Calculated properties

With HSE06 hybrid DFT, we obtain for rubidium dibromoiodate [R-3m, no. 166] a stiffness matrix element C13 of 5.03 GPa, a stiffness matrix element C33 of 13.86 GPa, a stiffness matrix element C44 of 4.37 GPa, a Poisson's ratio (Hill) of 0.384, a longitudinal sound speed in the polycrystalline material of 1.684 km/s and a S-wave velocity of the polycrystalline material of 0.730 km/s.

With HSE06 hybrid DFT, we obtain for ZrCoNiSi<sub>2</sub> [I-4m2, no. 119] a stiffness matrix element C13 of 122.6 GPa, a stiffness matrix element C33 of 288.2 GPa, a stiffness matrix element C44 of 116.6 GPa, a largest on-site spin moment of 1.515 μ_B, a Poisson's ratio (Hill) of 0.250 and a longitudinal sound speed in the polycrystalline material of 6.949 km/s.

Calculations on iron thiogallate [P-42m, no. 111] with DFT (PBEsol) (remark: not the ground state) yield a stiffness matrix element C13 of 38.12 GPa, a stiffness matrix element C33 of 77.84 GPa, a stiffness matrix element C44 of 40.20 GPa, a largest on-site spin moment of 3.103 μ_B, a Poisson's ratio (Hill) of 0.263 and a longitudinal sound speed in the polycrystalline material of 4.962 km/s.

Calculations on NaAcTe<sub>2</sub> [P6<sub>3</sub>/mmc, no. 194] with DFT (PBEsol) yield a stiffness matrix element C13 of 15.78 GPa, a stiffness matrix element C33 of 45.50 GPa, a stiffness matrix element C44 of 3.81 GPa, a Poisson's ratio (Hill) of 0.347, a longitudinal sound speed in the polycrystalline material of 2.629 km/s and a S-wave velocity of the polycrystalline material of 1.272 km/s.